DFT results

Calculations on a (110) film of TiSnS4 (about 8 Å thick (on the ordered crystal's own axes), with Te for the outermost S) with PBEsol yield a mean nearest-neighbor separation of 2.422 Å, a z_max − z_min of the atomic positions of 6.285 Å and a nearest-neighbour separation between a substitutional atom and the host film of 2.707 Å.
With PBE, we obtain for the (0001) surface of D019 Fe3Ge (space group P63/mmc) (8.3 Å film) a calculated VBM–CBM gap of 0.00 eV.
With PBE, we obtain for NiAl7 (space group P-1) a DOS within ~0.4 eV of E_F of 0.406 states/eV per atom.
Calculations on zinc-blende ZnSe(110) (11.9 Å slab) with GLLB-SC yield a calculated VBM–CBM gap of 2.98 eV. Experiment gives bulk ZnSe (cubic, F-43m) a band gap of 2.67 eV (300 K).
With PBEsol, we obtain for the (100) surface of NdRh2Si2 (space group I4/mmm) (8.1 Å film) a mean nearest-neighbor separation of 2.494 Å, a film thickness t from the outermost nuclear positions of 6.224 Å and a separation of the closest pair of atoms of 2.339 Å.
Calculations on FeCoNi2(110) (space group Pmmm) (4.0 Å slab) with PW91 (remark: doubtful: it includes the strain energy of another functional's geometry) yield a specific surface energy of 2.29 J/m2.
Calculations on In2PSb (space group P3m1) with PBE (remark: without LO-TO splitting) yield a maximum zone-center phonon frequency (no LO-TO splitting) of 279 1/cm.
Calculations on Heusler TiRu2Al(110) (space group Fm-3m) (4.3 Å slab) with r2SCAN+SOC yield an electron work function of 4.62 eV.
With optB88-vdW, we obtain for the (010) surface of Mn2Fe3 (space group Fmmm) (7.8 Å film) an electron work function of 4.73 eV.
Calculations on the Ta_Zr defect in rock-salt ZrC (1/16 substitution) with revPBE (remark: doubtful: it includes the strain energy of another functional's geometry) yield an energy of substitution of 0.23 eV.
Calculations on Pt3Zn3Ge2 (space group Pm) with PBEsol yield a cell length a of 5.444 Å, a b-axis length of 3.967 Å, a unit cell dimension c of 5.778 Å and an interaxial angle β in the conventional cell of 90.79 degrees.
With r2SCAN, we obtain for a neutral Al-on-Sc antisite in ScGaAlInO6 (space group R3) (40-atom cell, from the pure elements) a defect formation energy of 1.79 eV.
Calculations on a sheet of beta-GaS (2L) with PBEsol+D3 yield a m_e* of 0.49 m₀.
Calculations on AlNO4(100) (space group P21) (11.6 Å slab) with PBEsol yield an electron affinity of 5.32 eV.
With PBE, we obtain for the neutral v_Mg defect in sellaite (MgF2) (24-atom cell, F-rich growth conditions) (remark: doubtful) a defect formation energy of 2.28 eV.
With PBE+D3(BJ), we obtain for the Sb_Te defect in trigonal Te (space group P3221) (1/27 substitution) a cell length a of 4.344 Å, a unit cell dimension c of 5.880 Å, an average bond length at the dopant site (2 nearest neighbors) of 2.928 Å and a relative change in mean atomic volume of -0.744 %.